{"formula": "InGaZnO4 in non-crystalline form", "case": "reaction In-O + H2O → In-OH + H-O of one molecule with one In-O bond, at one 2.09 Å bond picked as typical, with the attacked In bonded to 5 O, and the leaving O to 1 Ga, 1 Zn and 1 In at angles of 102° and 137° to the bond", "xc": "PBE0-D3(BJ) on r2SCAN+rVV10 geometries", "remark": "barely checked against measurements; a learned potential made the glass; other bonds change too; probably about 0.2 eV too low, to judge by coupled cluster on molecules; the search is unsure in glasses with a metal; the attacked bond doesn't fully break", "energy of the transition state with respect to the separated reactants (free molecule and glass) [eV]": 1.35}
{"formula": "bare RuAl(110) surface", "case": "surface Ru atom (bonded to 6 Al and 4 Ru, and to C of the adsorbate; level with the adsorbate-free surface's top heavy atom) beside reacted hexafluorobutadiene (split into 3 × F (on Al and Ru) and C4F3 (on Al and Ru)), coverage 1.00 per nm²", "xc": "r2SCAN on r2SCAN+rVV10 geometries", "remark": "other products may be lower", "initial-state Bader charge of Ru (no core hole) [e]": -1.28, "Bader charge of Ru with the core hole (hole charge included) [e]": -1.28}
{"formula": "bare Co(0001)", "case": "band of the antisymmetric C-H stretch of CH2 bonded to C and S (mixed with the antisymmetric C-H stretch of CH3 bonded to C; one mode per cell) at the reacting site after the step EtSH → SEt* + H* (EtSH dissociates at a bond to H), 0.8 nm² cell", "xc": "PBEsol", "remark": "not checked against measurements; the product may have lower forms", "IR band intensity per simulation cell (electric field along the surface normal) [km/mol]": 0.9}
{"formula": "amorphous In-Ga-Zn oxide (In:Ga:Zn = 3:1:1)", "case": "In atom (bonded to 5 O at 2.06 to 2.19 Å), defect-free, quenched sample 1", "xc": "HSE06 on r2SCAN geometries", "remark": "such values missed their lab check, which had only other elements; a learned potential made the glass; the sign means little, as η is near 1", "¹¹⁵In NMR quadrupolar coupling parameter C_Q [MHz]": -108}
{"formula": "amorphous In-Ga oxide (In:Ga = 1:2)", "case": "O atom (bonded to 2 In and 2 Ga; 3.68 Å from the defect) at an O vacancy (charge +2; the missing O was bonded to 2 In and 1 Ga; nearest metals Ga at 2.1 Å, In at 2.4 Å, In at 2.7 Å, Ga at 3.0 Å and Ga at 3.4 Å)", "xc": "r²SCAN", "remark": "such values missed their lab check; a learned potential made the glass", "C_Q(¹⁷O) [MHz]": 2.56, "asymmetry parameter of the nuclear quadrupole interaction": 0.17}
{"formula": "isolated Mg⁰–Ba⁰ atom pair", "case": "lowest electronic state found, relative to the separate atoms", "xc": "scalar-relativistic PBE0", "remark": "not checked against measurements", "two-body interaction energy at 0.5 Å separation [eV]": 1241.4, "two-body interaction energy at 0.6 Å separation [eV]": 738.3, "two-body interaction energy at 0.7 Å separation [eV]": 452.4, "two-body interaction energy at 0.8 Å separation [eV]": 281.9, "two-body interaction energy at 0.9 Å separation [eV]": 183.4, "two-body interaction energy at 1 Å separation [eV]": 125.4}
{"formula": "GaN", "sg": "P63mc", "case": "interstitial Mg at the threading edge (a-type) dislocation, Burgers vector 1/3⟨11-20⟩, line along [0001], glide plane (1-100), core structure: 8 ring, one defect per 10.4 Å of line", "xc": "r²SCAN", "remark": "this method missed its lab check in Si; the clean core has a lower form, which was corrected for; the core shifts or is rebuilt, so it depends on the defects' spacing", "segregation energy from the bulk (charge state +2) to the dislocation core (charge state 0), Fermi level at mid-gap, sign chosen so that positive means attraction [eV]": 4.27, "defect–dislocation interaction energy at defect charge q = +2, with attraction counted as positive [eV]": 3.86}
{"formula": "amorphous In-Ga-Zn oxide (In:Ga:Zn = 4:2:3)", "case": "In atom (bonded to 6 O; 2.53 Å from the defect) at interstitial H (charge -1; as a hydroxyl; nearest metals Zn at 2.5 Å, In at 2.5 Å, In at 2.5 Å, In at 2.7 Å and Zn at 2.9 Å)", "xc": "r²SCAN", "remark": "not checked against measurements; a learned potential made the glass; it may ionize in a larger cell; metals trap two of the electrons, and in HSE06 such forms are almost never as stable as charge +1; without the cell's charged background, about 0.2 eV higher per unit of positive charge; with the core hole its sign may differ", "initial-state ΔBE(In 1s) vs. the In mean in the defect-free film [eV]": -0.14, "In 1s binding energy shift without final-state effects, relative to the same atom in the absence of the defect [eV]": 0.07}
{"formula": "rearranged form of bare β-Si3N4(0001), after replacing 2 N by 3 O at 0.7 places per nm²", "case": "reaction 2 N(surface) + 3/2 O2(g) → 3 O(surface) + N2(g), 1.50 nm² cell", "xc": "HSE06//r2SCAN+rVV10", "remark": "not checked against measurements; its edge-sharing tetrahedra may be unusually reactive", "mean reaction energy between zero coverage and this coverage [eV]": -10.13}
{"formula": "amorphous In-Ga-Zn oxide (In:Ga:Zn = 2:1:1)", "case": "O atom (bonded to 3 In and 1 Ga; 3.09 Å from the defect) at interstitial H (charge +1; as a hydroxyl; nearest metals In at 2.6 Å, In at 2.7 Å, In at 2.7 Å, Zn at 2.8 Å and Ga at 3.2 Å)", "xc": "r²SCAN", "remark": "not checked against measurements; a learned potential made the glass; without the cell's charged background, about 0.2 eV higher per unit of positive charge; with the core hole its sign may differ", "initial-state ΔBE(O 1s) vs. the O mean in the defect-free film [eV]": 0.39, "O 1s binding energy shift without final-state effects, relative to the same atom in the absence of the defect [eV]": 0.30}
{"formula": "a free-standing (011) film of 8 cation layers cut from polar orthorhombic (Pca21) Hf0.5Zr0.5O2", "case": "polar axis c, Hf and Zr in alternate planes, at +3% biaxial strain, with 1 × (OH⁻ added on the positive face and H⁺ added on the negative face) per 40 Å² cell", "xc": "LDA on r2SCAN+rVV10 geometries", "remark": "not checked against measurements; sensitive to the arrangement of H", "ΔE_vac (P+ surface minus P− surface) [eV]": 1.56}
{"formula": "CN adlayer on Si-terminated CoSi2(111)", "case": "1.12 nm² cell", "xc": "optB88-vdW//rev-vdW-DF2", "remark": "not checked against measurements; the surface itself rearranges; at best metastable in rev-vdW-DF2; lies above a mixture of thinner and denser layers in rev-vdW-DF2", "ΔEf per adsorbate at θ = 12.6 nm⁻² (ref. CH4(g), NH3(g), H2(g)) [eV]": 3.05}
{"formula": "gas-phase reaction TaCl4(hfac) → TaCl4 + hfac", "case": "hfac: hexafluoroacetylacetonato", "xc": "a collision-limit estimate on r2SCAN-D4//PBE0-D3(BJ)", "remark": "not checked against measurements", "log10(k∞,max/s⁻¹) at 200 °C": -23.1, "log10(k∞,max/s⁻¹) at 300 °C": -15.3, "log10(k∞,max/s⁻¹) at 400 °C": -9.9}
{"formula": "isolated Ca⁰–Pd⁰ atom pair", "case": "lowest electronic state found, the interaction energy over the bare nuclei's repulsion", "xc": "scalar-relativistic r2SCAN", "remark": "not checked against measurements", "V(r)/[Z₁Z₂e²/(4πε₀r)] at a separation of 2 Å": -0.000348}
{"formula": "gaseous GeCl2Br", "case": "name: bromodichlorogermyl radical", "xc": "ωB97X-D3(BJ)", "ω_1 (harmonic, 6 modes in ascending order) [cm^-1]": 108, "ω_2 (harmonic, 6 modes in ascending order) [cm^-1]": 124, "ω_3 (harmonic, 6 modes in ascending order) [cm^-1]": 158, "ω_4 (harmonic, 6 modes in ascending order) [cm^-1]": 309, "ω_5 (harmonic, 6 modes in ascending order) [cm^-1]": 422, "ω_6 (harmonic, 6 modes in ascending order) [cm^-1]": 441}
{"formula": "gaseous bis(benzene)molybdenum (Mo(C6H6)2)", "case": "Mo atom (bonded to 12 C), isolated molecule", "xc": "RPBE ΔSCF on r2SCAN+rVV10 geometries", "remark": "its lab check passed, but lacked some of these elements; its calibration, in a metal, may not carry over; less sure for a transition metal in a compound", "vacuum-referenced Mo 3d5/2 core-level binding energy calibrated against one experimental peak [eV]": 232.45}
{"formula": "wz-CoO(0001) with 5.7 bridging OH nm⁻², as a model of the native oxide on cobalt", "case": "inhibitor layer of acetylacetone (enol) (bound by Hacac + OH* → C5H7O2* + H2O), 1.40 nm² cell", "xc": "r2SCAN+rVV10", "remark": "this method missed its lab check on layers' densities and losses", "differential adsorption reaction energy per molecule, 0 → 0.7 molecules/nm² (negative = exothermic) [eV]": -0.88, "differential adsorption reaction energy per molecule, 0.7 → 1.4 molecules/nm² (negative = exothermic) [eV]": -0.89, "differential adsorption reaction energy per molecule, 1.4 → 2.1 molecules/nm² (negative = exothermic) [eV]": -0.97, "differential adsorption reaction energy per molecule, 2.1 → 2.8 molecules/nm² (negative = exothermic) [eV]": -0.66, "differential adsorption reaction energy per molecule, 2.8 → 3.6 molecules/nm² (negative = exothermic) [eV]": 0.16}
{"formula": "P21/c monoclinic phase of ZrO2 with Si dopants occupying 12.5% of cation sites", "case": "stress-free, one quasi-random Zr28Si4O64 cell", "xc": "LDA", "remark": "not checked against measurements; a more distorted form of the stress-free monoclinic phase is lower", "direction-averaged optical permittivity": 5.12}
{"formula": "amorphous In-Zn-O with In:Zn = 1:2", "case": "In atom (bonded to 6 O; 3.34 Å from the defect) at an O vacancy holding two H (charge 0; as two H on metals; the missing O was bonded to 4 In; nearest metals In at 2.3 Å, In at 2.6 Å, In at 2.6 Å, In at 2.8 Å and Zn at 3.0 Å)", "xc": "r²SCAN", "remark": "not checked against measurements; a learned potential made the glass; with the core hole its sign may differ", "initial-state ΔBE(In 1s) vs. the In mean in the defect-free film [eV]": -0.01, "In 1s binding energy shift without final-state effects, relative to the same atom in the absence of the defect [eV]": -0.04}
{"formula": "diamond cubic elemental silicon", "sg": "Fd-3m", "case": "interstitial Rh (Rh_{i}), in its lowest form at each charge", "xc": "DD-r2SCAN", "charge-state transition level (0/-1) referenced to the VBM [eV]": 0.54, "rate of change with pressure of ET − EV for the (0/-1) level [meV/GPa]": 7, "∂(E_CBM − ε(0/-1))/∂P [meV/GPa]": -24}
{"formula": "amorphous InGaZnO_x (In/Ga/Zn molar ratio 3/1/2)", "case": "O atom (bonded to 2 In, 1 Ga and 1 Zn; 3.26 Å from the defect) at interstitial H (charge -1; as H on metal; nearest metals In at 1.8 Å, In at 2.0 Å, In at 2.8 Å, In at 3.0 Å and In at 3.4 Å)", "xc": "LAK on r2SCAN geometries", "remark": "such values missed their lab check; a learned potential made the glass; usually not the lowest form at this charge; includes a lasting rearrangement of the glass", "C_Q(¹⁷O) [MHz]": 2.20}
{"formula": "free-standing TiO2 in the rutile structure (P42/mnm, (101) slab, thickness = 6 cation layers)", "case": "2×1 cell, with 2 × (O added as a peroxide) on each face per 50 Å² cell", "xc": "r2SCAN+rVV10", "remark": "not checked against measurements", "ECN of cation layer 1 from each surface, averaged over the two sides": 5.3, "ECN of cation layer 2 from each surface, averaged over the two sides": 5.7, "ECN of cation layer 3 from each surface, averaged over the two sides": 5.9}
{"formula": "clean (0001) surface of ruthenium", "case": "methoxytrimethylsilane adsorbed, 1.01 nm² cell", "xc": "optB88-vdW//r2SCAN+rVV10", "remark": "not checked against measurements", "adsorption energy for molecular (undissociated) adsorption, negative if favourable [eV]": -0.81}
{"formula": "(111)-cut slab of cubic HfO2 (P-43m) with 5 cationic layers and vacuum on both sides", "case": "at -1.5% biaxial strain, bare, held to its symmetry", "xc": "r2SCAN+rVV10", "remark": "not checked against measurements; keeps its phase only while its symmetry is held; the k-mesh can miss a band edge", "bulk-based EA of the positively polarized surface [eV]": 2.85, "electron affinity χ of the negatively poled surface, referenced to the bulk conduction band minimum [eV]": 2.93}
{"formula": "isolated Na⁰–In⁰ atom pair", "case": "lowest electronic state found, relative to the separate atoms", "xc": "scalar-relativistic MP2", "remark": "not checked against measurements", "two-body interaction energy at 0.2 Å separation [eV]": 9783.2, "two-body interaction energy at 0.25 Å separation [eV]": 6013.2, "two-body interaction energy at 0.3 Å separation [eV]": 3962.6, "two-body interaction energy at 0.35 Å separation [eV]": 2765.4, "two-body interaction energy at 0.4 Å separation [eV]": 1984.5, "two-body interaction energy at 0.45 Å separation [eV]": 1434.1}
{"formula": "Y-doped wurtzite Al0.67Sc0.33N with Y on 16.7% of cation sites", "case": "(0001) film at +3% biaxial strain, one quasi-random Al24Sc16Y8N48 cell", "xc": "PBEsol", "remark": "the same calculation in r2SCAN+rVV10 missed its lab check", "k_t² [%]": 24.2}
{"formula": "single Mo atom on freestanding pristine monolayer 1H-MoS2", "xc": "HSE06+rVV10 on r2SCAN+rVV10 geometries", "remark": "the same calculation in r2SCAN+rVV10 missed its lab check; the saddle is unconfirmed", "relative energy of the permeation transition state (reference: isolated atom) [eV]": 0.48}
{"formula": "gas-phase reaction Fe(guan)2 → Fe(guan) + guan", "case": "guan: N,N'-diisopropyl-2-dimethylamidoguanidinato", "xc": "a collision-limit estimate on r2SCAN-D4//PBE0-D3(BJ)", "remark": "not checked against measurements; a ground state's spin is unsure", "log10(k∞,max/s⁻¹) at 200 °C": -22.4, "log10(k∞,max/s⁻¹) at 300 °C": -14.7, "log10(k∞,max/s⁻¹) at 400 °C": -9.3}
{"formula": "gaseous BF2Br", "case": "name: bromodifluoroborane", "xc": "ωB97X-D3(BJ)", "Hirshfeld atomic charge of B [e]": 0.32, "Hirshfeld atomic charge of each F [e]": -0.14, "Hirshfeld atomic charge of Br [e]": -0.04}
{"formula": "rutile SnO2", "sg": "P42/mnm", "case": "vacancy of Sn, in its lowest form at each charge", "xc": "DD-r2SCAN", "remark": "the same atoms are lower as another defect; a doubtful state; the spin is unsure; not checked against measurements", "relaxation volume in charge state 0 [Å³]": 4.2, "slope of the defect formation energy versus biaxial strain in the (001) plane (tensile positive) for charge state 0 [meV/%]": -61, "strain derivative of the defect formation energy for uniaxial stress along [100] (tensile strain positive), charge state 0, minimum over defect orientations [meV/%]": -46, "rate of change of the formation energy with uniaxial-stress tensile strain along [100], q = 0, highest value over orientations [meV/%]": 22}
{"formula": "formation of surface-bound Al(CH3)2 and acac fragments from Al(acac)(CH3)2 adsorbed on the Al/Rh-terminated (110) facet of RhAl", "case": "acac: acetylacetonate", "xc": "r2SCAN+rVV10//rev-vdW-DF2", "remark": "this method puts whole depositions too far uphill", "ΔE_rxn (species adsorbed separately) [eV]": 0.78}
{"formula": "amorphous In-Ga-Zn oxide (In:Ga:Zn = 10:1:1)", "case": "O atom (bonded to 4 In; 2.66 Å from the defect) at interstitial H (charge -1; as H on metal; nearest metals In at 1.9 Å, In at 1.9 Å, In at 2.4 Å, Zn at 2.7 Å and In at 3.0 Å)", "xc": "r²SCAN", "remark": "such values missed their lab check; a learned potential made the glass; usually not the lowest form at this charge", "C_Q(¹⁷O) [MHz]": -2.22, "asymmetry parameter of the nuclear quadrupole interaction": 0.25}